pristine Co(0001), ordered monolayer of the carboxylic acid C5H10O2 (R-COOH → RCOO* + ½ H2, R = butyl), 3.81 × 10¹⁴ molecules/cm², 1 per cell | optB88-vdW on rev-vdW-DF2 geometries (remark: not checked against measurements; uncertain by about 0.2 μB) | FM slab spin moment difference, coated minus uncoated -0.1 μB per molecule